Computed values

At the r²SCAN level, a Zn atom (bonded to 4 O; 3.43 Å from the defect) at interstitial H (charge +1; as a hydroxyl; nearest metals Ga at 2.4 Å, In at 2.5 Å, Zn at 2.6 Å, Zn at 2.7 Å and In at 3.2 Å) in amorphous phase of In-Ga-Zn-O with 2:1:3 cation stoichiometry (remark: not checked against measurements; a learned potential made the glass; includes a lasting rearrangement of the glass; without the cell's charged background, about 0.2 eV higher per unit of positive charge; with the core hole its sign may differ) shows an initial-state Zn 1s core-level shift (CLS) from the mean Zn binding energy in the defect-free film of -0.36 eV and a ΔEB(Zn 1s, initial state) with respect to the same site in the defect-free cell of 0.19 eV. At the r2SCAN+rVV10 level, a Hf atom (in C11H13Hf; bonded to 11 C, and to F of the surface) of reacted HfCp2Me2 (split into C11H13FHf (with F from the slab, with no bond to the surface) and CH3 (on Si)) on β-Si3N4 (0001) covered by 6.0 F and 6.0 NH per square nanometre (0.67 nm⁻² coverage) (remark: other products may be lower) shows a Hf-C bond length (min) of 2.24 angstrom, a longest Hf–C bond length of 2.53 angstrom, an adsorbate–substrate bond distance d(Hf–F) of 1.96 angstrom and a height h above the top non-H atom of the adsorbate-free slab of 2.7 angstrom.